Calculated properties

We ran DFT-r2SCAN on YNi<sub>3</sub>CuAl intermetallic (space group P2/m) and found that its ε′(633 nm) is -7.9 and its imaginary part of the dielectric function at 633 nm is 17. We ran DFT-r2SCAN on LaCe<sub>5</sub>N<sub>6</sub> (lanthanum cerium nitride) (space group C2/m) and found that its single-crystal elastic constant C46 is 2.7 GPa. We ran r2SCAN+U on nickelaustinite (CaNi(AsO<sub>4</sub>)(OH)) and found that its bulk/shear modulus ratio is 1.88, its longitudinal elastic wave velocity (v<sub>l</sub>) is 6.36 km/s, its transverse sound velocity is 3.55 km/s, its Debye sound velocity v<sub>D</sub> is 3.95 km/s, its θ<sub>D</sub> is 531 K and its κ<sub>min</sub> is 1.5 W m-1 K-1. We ran DFT-r2SCAN on Rb<sub>2</sub>SrNp<sub>2</sub>O<sub>7</sub> (rubidium strontium neptunium oxide) (space group I4/mmm) and found that its m<sub>e</sub>* is 2.40 m₀. When the 99Ru Mössbauer spectrum of KMgRuCl<sub>6</sub> (potassium magnesium ruthenium chloride) (space group P312) is calculated with r2SCAN+rVV10, the ruthenium isomer shift referenced to metallic ruthenium is -0.66 mm/s, the quadrupole coupling eQV_zz at the Ru site is 1.31 mm/s, the electric field gradient V<sub>zz</sub> at Ru is 17.0 ×10²¹ V/m² and the EFG asymmetry parameter η at the Ru site is 0.69. When HfMnB<sub>4</sub> (hafnium manganese boride) (space group Pbam) is calculated with DFT-r2SCAN, the shear modulus is 208 GPa, the Young's modulus is 485 GPa, the transverse contraction ratio is 0.17, the ρ<sub>calc</sub> is 8.75 g/cm³, the bulk modulus (K) is 241 GPa and the universal elastic anisotropy index is 0.09. When Hg<sub>5</sub>At<sub>2</sub> (space group C2/m) is calculated with r2SCAN+rVV10, the conduction-band effective mass at 19° from the a axis is 0.099 m₀, the electron effective mass along the b axis is 0.15 m₀ and the conduction-band effective mass at 19° from the normal to the (001) plane is 0.25 m₀. When CaRhGa<sub>4</sub> intermetallic (space group Pmma) is calculated with DFT-r2SCAN, the number of electrons in occupied 4d states per Rh atom is 8.4, the rhodium 4d band centre (filled states only, Fermi level at zero) is -3.06 eV, the number of electrons in occupied 4s states per Ga atom is 1.1, the gallium 4s band centre (filled states only, Fermi level at zero) is -6.38 eV, the number of electrons in occupied 4p states per Ga atom is 2.2 and the gallium 4p band centre (filled states only, Fermi level at zero) is -3.30 eV. We ran DFT-r2SCAN on GaAlP2 (space group R3m) and found that its B<sub>0</sub> is 89 GPa. When Y3Rh8Pd (space group R3m) is calculated with DFT-r2SCAN, the mean Bader basin volume V<sub>Bader</sub> of Y is 14.2 Å3, the mean Bader basin volume V<sub>Bader</sub> of Rh is 17.9 Å3 and the mean Bader basin volume V<sub>Bader</sub> of Pd is 18.6 Å3. When K4SrP2S8 (space group Ibam) is calculated with r2SCAN+rVV10, the energy offset between the first and second valence bands is 0.00 eV. When KRhF5 (space group Imma) is calculated with DFT-r2SCAN, the mean Bader basin volume V<sub>Bader</sub> of K is 19.4 Å3, the mean Bader basin volume V<sub>Bader</sub> of Rh is 10.8 Å3 and the mean Bader basin volume V<sub>Bader</sub> of F is 15.1 Å3.